DFT results

Compound, Symmetry, System, Method, Result
hexagonal ZnCu2La, No. 194, -, r2SCAN, "electrons per atom (filled shells, La 5d) 2.5; band centre from the Fermi level (filled shells, La 5d) -2.09 eV; electrons per atom (filled shells, La 4f) 0.2; band centre from the Fermi level (filled shells, La 4f) -1.87 eV; electrons per atom (filled shells, Cu 3d) 9.7; band centre from the Fermi level (filled shells, Cu 3d) -3.29 eV"
tetragonal Ir2ThGe2, No. 129, -, r2SCAN, permittivity at 633 nm (ε1) 4.7; permittivity at 633 nm (ε2) 17
Ti8CuBi2, C2/m, -, r2SCAN, states at Fermi level with spin-orbit coupling 0.69 per eV per atom
La2PdScO6, C2/m, -, r2SCAN, elastic constant (C11) 224 GPa; elastic constant (C12) 108 GPa; elastic constant (C13) 133 GPa; elastic constant (C22) 253 GPa; elastic constant (C23) 116 GPa; elastic constant (C33) 236 GPa
rhombohedral Bi2AgSbS6, No. 146, Sb-121 Moessbauer spectrometry, r²SCAN+rVV10, isomer shift against InSb (Sb) 2.28 mm/s; quadrupole coupling (Sb) 0.08 mm/s; field gradient Vzz (Sb) -0.193 ×10²¹ V/m²; field gradient's asymmetry (Sb) 0.00
monoclinic NH4N2SO2F5, No. 11, -, r²SCAN+rVV10, formation energy -0.9 eV/atom
trigonal OsAgLiBr6, No. 163, -, r²SCAN+rVV10, calculated band gap 0.2 eV
monoclinic TcTlH2Cl8, No. 12, -, r²SCAN+rVV10, volume 23 Å³/atom
monoclinic C8H8Br2F2, No. 14, -, r²SCAN+rVV10, bulk modulus 11 GPa
monoclinic C8H8BrClO, No. 14, -, r²SCAN + spin-orbit coupling, valence spin splitting 0.00 meV; valence spin splitting coefficient α 0.00 eV Å; conduction spin splitting 0.00 meV; conduction spin splitting coefficient α 0.00 eV Å
CaB3O4(OH)3·H2O, P21/c, -, HSE06, calculated least direct gap 7.67 eV; calculated band gap with spin-orbit coupling 7.61 eV
monoclinic GaZn2Hf2, No. 12, -, r2SCAN, resistivity times mean free path along worst axis 27.7 ×10⁻¹⁶ Ω m²